First-principles data

compound & case & method & remark & electric quadrupole coupling constant C_Q of the O-17 nucleus [MHz] \\
\hline
low-density a-InGaZnO$_{4}$ model with ρ = 4.75 g·cm⁻³ & O atom (bonded to 1 In, 1 Ga and 1 Zn; 3.77 Å from the defect) at interstitial H (charge -1; as a hydroxyl; nearest metals In at 2.6 Å, Zn at 2.7 Å, In at 2.7 Å, Ga at 3.0 Å and Ga at 3.1 Å) & HSE06 on r2SCAN geometries & such values missed their lab check; a learned potential made the glass; metals trap two of the electrons, and in HSE06 such forms are almost never as stable as charge +1 & 4.20 \\